DFT results

When InGa2N3 (space group P63mc) is calculated with PBE, the volume is 13.2 Å³ per atom.

We ran PBEsol on fcc tin and found that its density is 7.459 g/cm³, its mean distance to the nearest neighbour is 3.343 Å, its lattice constant a is 4.728 Å and its mean distance from the Sn site to its 12 nearest neighbours is 3.343 Å. In experiments on Sn (white, I41/amd), the density is 7298 kg/m³ (293 K).

When Cd1 Li2 P2 Zn1 (space group R3m, no. 160) (-4.5% axial strain in the [1-100] direction) is calculated with PBEsol, the calculated band gap is 0.69 eV.

When Mg1 Na1 Sb1 (space group P4/nmm, no. 129) (-1.2% (001) biaxial strain) is calculated with PBE0@PBE, the calculated band gap is 2.21 eV.

When Ba2 O6 Ru1 Ti1 (space group P4/mmm, no. 123) is calculated with r2SCAN, the density of states within about 0.2 eV of the Fermi level is 0.135 states/eV per atom, the spin polarisation near the Fermi level is -83.53 % and the largest spin moment on one atom is 1.123 μB.

When Al3 Ga1 O12 Zn6 (space group Cm, no. 8) (-1% (001) biaxial strain) is calculated with PBEsol, the mean electron effective mass is 0.25 electron masses.

When a freestanding sheet of tungsten disulfide is calculated with HSE06, the calculated band gap is 0.00 eV.

When Li2 Mn1 O8 Ti3 (space group R-3m, no. 166) is calculated with PBE+U, the net magnetic moment is 0.00 μB per atom.